DFT results

* AlIn3N5Sc [R3m], neutral interstitial O atom, supercell size: 30 atoms, reference: pure elements: LDA (remark: doubtful: it includes the strain energy of another functional's geometry) formation energy -1.50 eV
* GeN8Si4Sn [R3m], neutral vacancy on the N sublattice (next to 3 Si and 1 Sn), supercell size: 28 atoms, reference: pure elements: PBEsol (remark: doubtful: it includes the strain energy of another functional's geometry) formation energy 3.25 eV
* AlInN3Sc [P3m1], neutral vacancy on the N sublattice (next to 3 Al and 3 Sc), supercell size: 24 atoms, reference: pure elements: PBEsol formation energy 4.25 eV
* NbO4Zr [P-4m2], neutral Nb-on-Zr antisite, supercell size: 24 atoms, reference: pure elements: LDA formation energy 3.25 eV
* Ge3Si2Sn [Cm], neutral vacancy on the Si sublattice (site 1 of 3), supercell size: 36 atoms, reference: pure elements: LDA (remark: doubtful: it includes the strain energy of another functional's geometry) formation energy 2.02 eV
* LuAsO4 (lutetium arsenate) [I41/amd], neutral vacancy on the As sublattice, supercell size: 48 atoms, reference: pure elements: PBE (remark: doubtful: it includes the strain energy of another functional's geometry) formation energy 7.25 eV
* GeO4Si [Cmmm], neutral vacancy on the O sublattice (next to 1 Ge and 2 Si), +1.6% equibiaxial strain parallel to (001) ({001} of the underlying tetragonal lattice), 24-atom simulation cell, pure elements as reservoirs: PBEsol (remark: doubtful: it includes the strain energy of another functional's geometry) formation energy 4.76 eV
* AlBi2FeO6 [R3], neutral Al-on-Bi antisite (site 2 of 2), supercell size: 40 atoms, reference: pure elements: PBEsol (remark: not the ground state) formation energy -2.20 eV
* rhombohedral FeF3 [R-3c], neutral Kr interstitial, 32-atom cell, F-rich: PBEsol (remark: not the ground state; doubtful) formation energy 3.34 eV
* Se4SnV [P2/m], neutral Sn-on-vanadium antisite, supercell size: 24 atoms, reference: pure elements: PBE+D3(BJ) formation energy 1.14 eV
* Ge3Se2SnTe2 [Pm], neutral Sn-on-Te antisite (6-fold site), supercell size: 32 atoms, reference: pure elements: PET-MAD-S 1.6 (machine-learned potential) formation energy 1.57 eV
* WB (tungsten monoboride) [C2/c], neutral interstitial O atom, W-rich limit, 32-atom supercell: r2SCAN+rVV10 (remark: doubtful: it includes the strain energy of another functional's geometry) formation energy 2.20 eV
* BiSb3Te6, neutral vacancy on the Te sublattice (site 6 of 6) in a sheet, supercell size: 20 atoms, reference: pure elements: PBE+D3 (remark: doubtful: it includes the strain energy of another functional's geometry) formation energy 1.36 eV
* Mo4SSe3Te4 [Pm], neutral vacancy on the Se sublattice (site 3 of 3), supercell size: 24 atoms, reference: pure elements: TPSS (remark: doubtful: it includes the strain energy of another functional's geometry) formation energy 3.22 eV
* CuInSe4Zn2 [I-42m], neutral vacancy on the Zn sublattice, supercell size: 32 atoms, reference: pure elements: PBE (remark: doubtful: it includes the strain energy of another functional's geometry) formation energy 1.85 eV
* HfC (hafnium carbide) [I4/mmm], neutral vacancy on the Hf sublattice, +1% biaxial (001) strain, 32-atom supercell, Hf-rich conditions: PET-OMat-S (machine-learned potential) formation energy 8.91 eV
* Ge7Si5 [P1], neutral vacancy on the Si sublattice (next to 4 Ge), Ge-rich limit, 36-atom supercell: PBE (remark: doubtful: it includes the strain energy of another functional's geometry) formation energy 2.28 eV
* K2AgBi [Cmcm], neutral Ag vacancy, 32-atom cell, from the pure elements: PET-OMat-S (machine-learned potential) formation energy 0.69 eV
* GeMoSi [I4mm], neutral vacancy on the Mo sublattice, supercell size: 27 atoms, reference: pure elements: MACE-MPA-0 (machine-learned potential) formation energy 2.44 eV
* N6Sc5Y [C2/m], neutral vacancy on the N sublattice (next to 5 Sc and 1 Y), supercell size: 36 atoms, reference: pure elements: PBE (remark: doubtful: it includes the strain energy of another functional's geometry) formation energy 3.66 eV
* CuSe2 [Pnnm], neutral Cu vacancy, 24-atom cell, Se-rich: PET-OMat-S (machine-learned potential) formation energy 0.45 eV
* Sb2Te3, neutral Te-on-Sb antisite in a sheet, 35-atom cell, Te-rich: SevenNet-0+D3(BJ) (machine-learned potential) formation energy 0.33 eV
* C2TaZr [R-3m], neutral interstitial H atom, supercell size: 28 atoms, reference: pure elements: r2SCAN formation energy 1.45 eV
* Co2NiSi6 [P-3m1], neutral vacancy on the Si sublattice (next to 4 Co), supercell size: 36 atoms, reference: pure elements: LDA formation energy 2.82 eV